## Ru2Ni3Pt5Pd2 [No. 44]
HSE12 results
calculated band-gap energy: 0.0 eV

## WMoPtAl9 [No. 149], Sn_Al center (site 4 of 4), on 1 of 27 sublattice sites
r²SCAN+rVV10 results
near-Fermi-level density of states (DOS, window half-width ≈ 0.4 eV): 0.404 states/eV per atom

## ScAuAg, (110) slab, ~7 Å thick
AM05 results
near-Fermi-level density of states (DOS, window half-width ≈ 0.2 eV): 0.722 states/eV per atom

## FeIr4Al3 [P4/mmm]
OFR2 results
near-Fermi-level density of states (DOS, window half-width ≈ 0.4 eV): 0.489 states/eV per atom
spin polarization near the Fermi level: -52.68 %
maximum spin magnetic moment on a single atom: 3.207 μB

## Ti3Pd5 [No. 123], Be_Pd center (next to 2 Pd and 8 Ti), with 5% beryllium
SCAN results
near-Fermi-level density of states (DOS, window half-width ≈ 0.4 eV): 0.628 states/eV per atom

## PtNi2Cu3 [No. 166], (0001) facet, slab thickness = 6.3 Å
r²SCAN results
specific surface energy: 1.5 J m-2

## Sc2ZnGa [No. 225], (110) facet, slab thickness = 9.3 Å
HSE results
remark: doubtful: it includes the strain energy of another functional's geometry
specific surface energy: 1.4 J m-2

## In3Te [No. 123]
r²SCAN results
mean Fermi velocity ⟨v_F⟩: 9.453 10⁵ m/s

## ordered In0.6Ga0.4As0.4Sb0.6 [No. 119], (100) facet, slab thickness = 4.4 Å
HSE results
calculated smallest valence-to-conduction band gap at the same k-point: 1.009 eV

## NbRu4CuAl4 [No. 38], (010) facet, slab thickness = 6.3 Å
HSE results
near-Fermi-level density of states (DOS, window half-width ≈ 0.2 eV): 0.335 states/eV per atom

## TaTcIrAl [No. 216]
r²SCAN results
heat of formation: -0.8 eV atom⁻¹

## CsMgTlCl6 [P312], (11-20) surface, 13.3 Å film
HISS+SOC results
ionization potential (IP): 8.6 eV

## Ba2TeH2 [No. 139]
HISS+SOC results
calculated band-gap energy: 2.4 eV

## ordered W0.5Mo0.5S0.25Te1.75 [No. 156], neutral V_Te center (site 6 of 7), periodic cell with 36 atoms
SOGGA results
net μ_spin per cell: 1.98 μB
maximum spin magnetic moment on a single atom: 0.575 μB

## Y2InGaAl3N7 [No. 8]
vdW-DF results
remark: doubtful: it includes the strain energy of another functional's geometry
alloy formation enthalpy from the Cm parent compounds In3GaAl3N7 and Y3GaAl3N7: 0.553 meV atom⁻¹

## CoAg3Cu2 [C2/m], (100) surface, 16.4 Å film
HSE12 results
near-Fermi-level density of states (DOS, window half-width ≈ 0.2 eV): 0.236 states/eV per atom
spin polarization near the Fermi level: -6.24 %
maximum spin magnetic moment on a single atom: 2.011 μB

## TiCu2Al [Fm-3m]
optB88-vdW results
near-Fermi-level density of states (DOS, window half-width ≈ 0.4 eV): 0.484 states/eV per atom

## Y2ScAlO6 [No. 12], Cl_O center (3-fold site), on 1 of 36 sublattice sites
GW (G0W0 from r²SCAN) results
calculated maximum gap around the Fermi energy: 4.137 eV
calculated E_gap (HOMO-LUMO): 1.806 eV

## Y8SbAs3Te4 [R-3m], neutral Y interstitial, 32-atom cell
SG4 results
near-Fermi-level density of states (DOS, window half-width ≈ 0.4 eV): 0.479 states/eV per atom

## Y4CoPd [No. 15], (001) facet, slab thickness = 10.2 Å
BEEF-vdW results
work function φ: 3.1 eV

## AuIn, (001) slab, ~13 Å thick
DFT-LDA results
work function φ: 4.7 eV

## SO3 [P21/c], Nb substituting for S, 1 in 8
r²SCAN+D3(BJ) results
a: 6.065 Å
length of lattice vector b: 4.253 Å
lattice parameter c: 9.162 Å
mean dopant–neighbour distance over the 2 closest atoms: 1.774 Å
per-atom volume change ΔV/V_0: 6.207 %

## La2Ir2Cu [No. 12]
vdW-DF2 results
near-Fermi-level density of states (DOS, window half-width ≈ 0.4 eV): 0.608 states/eV per atom

## Mg4NiAu2 [No. 166], (10-10) facet, slab thickness = 6.4 Å
DFT-LDA results
near-Fermi-level density of states (DOS, window half-width ≈ 0.2 eV): 0.449 states/eV per atom

## ordered MnCo2Si0.75Ge0.25 [No. 221]
GGA-PBEsol results
mean atomic volume: 11 Å³/atom

## Pb6SSeTe4 [P1], neutral S interstitial, 36-atom cell, from the pure elements
r²SCAN results
formation enthalpy: 0.7 eV

## Pd8CdGa3 [No. 1]
r²SCAN+D3(BJ) results
heat of formation: -0.5 eV atom⁻¹

## K2NiF6 [Fm-3m], (110) surface, 8.6 Å film
HISS results
conduction band minimum below the vacuum level: 5.8 eV

## ScAgZn2 [Fm-3m], neutral Ag vacancy, 32-atom cell, from the pure elements
HSE results
remark: doubtful: it includes the strain energy of another functional's geometry
formation enthalpy: 2.0 eV

## A15 Ta3Sn, vanadium-for-Ta substitution, on 1 of 24 sublattice sites
HSE results
substitution energy: 0.1 eV

## MnSe [P63/mmc]
r²SCAN results
remark: not the ground state
near-Fermi-level density of states (DOS, window half-width ≈ 0.4 eV): 0.462 states/eV per atom
spin polarization near the Fermi level: 24.57 %
maximum spin magnetic moment on a single atom: 4.060 μB

## ordered Mg0.625Zn0.375O [No. 10], neutral V_Mg center (site 2 of 3), periodic cell with 32 atoms
B1WC results
calculated maximum gap around the Fermi energy: 3.583 eV
net μ_spin per cell: 2 μB
maximum spin magnetic moment on a single atom: 0.230 μB